Calculated properties

VSnO4 (Cmmm), (100) facet, 13.0 Å film
functional: DFT (PBEsol)
ionization energy: 6.58 eV

Ti2IrNiSi2 (Pmn21)
functional: r2SCAN meta-GGA
formation energy: -0.96 eV/atom

Zr3NbW2N6 (Cm)
functional: optB88-vdW
density of states within about 0.4 eV of the Fermi level: 0.358 states/eV per atom

Mg4P2Se (P4/mmm), Se-site Te, 1 in 4
functional: DFT (PBE)
density of states within about 0.4 eV of the Fermi level: 0.415 states/eV per atom

Al3NPAs (Imm2), (010) facet, 7.4 Å film
functional: DFT (PBEsol)
surface energy: 0.81 J/m2

L12 AuCu3, (111) facet, 6.5 Å film
functional: revPBE
calculated band gap: 0.00 eV
experiment: bulk AuCu3 (Pm-3m): band gap 0 eV (a metal, no gap)

ordered ZnSi0.5Ge0.5P2 (I-4)
functional: revPBE
formation energy: -0.28 eV/atom

Ca2SiCO6 (R32)
functional: PBEsol+D3
calculated band gap: 3.86 eV

TiMo, (001) film, about 10 Å thick ({211} on the underlying cubic axes), with Hf for the outermost Ti
functional: DFT (PBE)
density of states within about 0.2 eV of the Fermi level: 1.180 states/eV per atom

ordered Cs0.25K0.5Na0.25 (P4/mmm)
functional: PBE+D3(BJ)
density of states within about 0.4 eV of the Fermi level: 0.848 states/eV per atom
energy of mixing from CsK3 and CsNa3 in the P4/mmm structure: 2.846 meV/atom

GeSiCSn (R3m), (11-20) facet, 7.5 Å film
functional: DFT (PBE)
mean distance to the nearest neighbour: 2.065 Å
distance between the film's outermost nuclei: 6.819 Å
shortest distance between two atoms: 1.797 Å

famatinite-type Cu3SbSe4, Cu-site Cd (site 1 of 2), 16.7% Cd
functional: DFT (PBE)
lattice constant a: 5.837 Å
lattice constant c: 11.59 Å
mean distance from the doped site to its 4 nearest neighbours: 2.672 Å
change in volume per atom: 5.222 %

Ga3AlInAsSb4 (Cm)
functional: r²SCAN+rVV10
hole mass (harmonic mean over directions): 0.086 m_e

MgMnMo2N4 (P-3m1)
functional: DFT (PBEsol)
bulk modulus: 282 GPa

TaW (Cmmm), (010) surface, 13.9 Å film
functional: DFT (PBE)
density of states within about 0.2 eV of the Fermi level: 0.862 states/eV per atom

AgCl, (110) film, about 10 Å thick, with Au for the outermost Ag
functional: PBE+D3(BJ)
remark: doubtful
work function: 5.77 eV

cassiterite (SnO2), neutral native O interstitial, 24-atom cell
functional: DFT (PBE)
calculated widest gap near the Fermi level: 0.753 eV
calculated gap between filled and empty levels: 0.753 eV
experiment: SnO2 (P42/mnm): band gap 3.5 eV (n-type electrode)

ordered Mg0.5Zn0.5O (P3m1), (11-20) facet, 9.9 Å film
functional: DFT (PBE)
surface energy: 1.11 J/m2

BaSrSnTiO6 (F-43m)
functional: RPBE
volume: 13.8 Å³/atom

dhcp Pd, (10-10) facet, 7.1 Å film
functional: RPBE
work function: 5.03 eV
experiment: Pd (Fm-3m): work function 5.12 eV (given as minus the chemical potential of the bulk metal)

NbW2Mo (Imm2), (010) facet, 9.1 Å film
functional: DFT (PBE)
surface energy: 2.89 J/m2

Al4GeO8 (C2/m), (001) facet, 22.8 Å film
functional: r2SCAN meta-GGA
electron affinity: 4.05 eV

AgCuAl2 (P4mm)
functional: DFT (PBE)
density of states within about 0.2 eV of the Fermi level: 0.362 states/eV per atom

CoNiSi4 (R-3m), neutral antisite Si on the Ni sublattice, 24-atom cell
functional: DFT (PBEsol)
density of states within about 0.4 eV of the Fermi level: 0.267 states/eV per atom